Simulation summary

elemental silicon, (110) surface plane, slab thickness 7.7 Å, H-passivated by optB88-vdW -> conduction band minimum below the vacuum level 3.66 eV
monoclinic ScIn2Al2GaN6 [No. 8] by rev-vdW-DF2 -> electron band mass 0.21 m_0
rhombohedral Pb4S2SeTe [No. 160] by PBE -> a-axis length 4.381 Å, cell length c 42.97 Å, density ρ 7.668 g/cm³, avg. NN distance r_NN 3.070 Å, shortest interatomic distance 3.024 Å
In2PAs [R3m], (11-20) surface, 6.3 Å film by MACE-MPA-0 (machine-learned potential) -> specific surface energy 0.52 J/m²